SnPd15Fe4 (space group P4/mmm)
functional: r2SCAN
mean atoms-in-molecules (AIM) charge on Fe: 0.85 e
mean atoms-in-molecules (AIM) charge on Pd: -0.28 e
mean atoms-in-molecules (AIM) charge on Sn: 0.87 e

Al4Pd3Mn (space group P4/mmm)
functional: r2SCAN
bulk modulus B: 143 GPa

AlCuNaF6 (space group P-31c)
functional: r²SCAN shifted to the HSE06 gap
direct absorption onset at α = 1 μm⁻¹: 4.47 eV
calculated onset–gap separation (E_onset − E_gap): 0.05 eV
direct absorption onset at α = 10 μm⁻¹: 7.29 eV
direct absorption coefficient at 589 nm: 0.00 per μm
ideal solar cell efficiency for a 0.5 μm thick absorber with direct absorption only: 0.0 %

W2As3 (space group C2/m)
functional: r2SCAN
shear modulus: 85.3 GPa
Young's modulus E: 214 GPa
lateral contraction ratio ν: 0.25
crystallographic density Dx: 11.3 g/cc
bulk modulus (K): 142 GPa
universal anisotropic index: 1.0

CeLiCsS3 (space group P21/m)
functional: r²SCAN+rVV10
first-order pressure coefficient of the electronic gap: 24.7 meV/GPa
calculated volume deformation potential of the band gap aV: -0.67 eV
calculated rate of change of the minimum vertical gap with the natural logarithm of volume: -0.67 eV
bulk modulus (K): 27.0 GPa

Al2AuRh (space group Amm2)
functional: r2SCAN
spectral width of the indefinite-permittivity range: 0.00 eV
interband ε2 averaged over 800–2500 nm: 38

NbTi2Y (space group P4/mmm)
functional: r2SCAN
real part ε1 of the complex permittivity for 633 nm light: 1.4
absorptive part ε2 of the complex permittivity for 633 nm light: 20

NiGa2SnO6 (space group R3)
functional: r²SCAN+U
volume: 10 A^3/atom

Cu2MnZr8(PO4)12 (space group P-1)
functional: r²SCAN+U
local magnetic moment on Mn: 4.43 μB

Rh2In3 (space group Immm)
functional: r2SCAN
small-sphere absorption in water over the 400–700 nm range: 19 μm²/μm³
small-sphere absorption in water over the 700–1350 nm range: 7.4 μm²/μm³

AlZn2Ag3 (space group P4/mmm)
functional: r2SCAN
mean atoms-in-molecules (AIM) charge on Ag: -0.60 e
mean atoms-in-molecules (AIM) charge on Zn: 0.30 e
mean atoms-in-molecules (AIM) charge on Al: 1.20 e

Fe9Ti2Hf (space group R-3m)
functional: r2SCAN
saturation magnetization: 1.28 T
degree of spin polarisation at the Fermi energy: -8 %